Simulation summary

1. α-aluminum(III) oxide (R-3c, no. 167), (F_O–La_Al) defect complex, charge -1, atom: Al with 1 F at 1.81 Å and 5 O at 1.86 to 2.04 Å, 1.8 Å from the defect: DFT-r2SCAN ground-state Bader charge of Al 2.46 e, change in Al Bader charge relative to the perfect crystal -0.05 e
2. clean AlN(10-10) surface, surface Al atom (bonded to 3 N, and to N of the adsorbate; 0.1 Å above the adsorbate-free surface's top heavy atom; Al-N 1.81 to 1.93 Å, Al-adsorbate N 1.93 Å) beside reacted Sn(NMe2)4 (split into C4H12N2Sn (on Al and N), C2H6N (on Al and N) and C2H6N (on Al)), θ = 0.59 nm⁻²: r2SCAN on r2SCAN+rVV10 geometries (remark: other products may be lower) ground-state Bader charge of Al 2.40 e, Bader charge of Al with the core hole (hole charge included) 2.68 e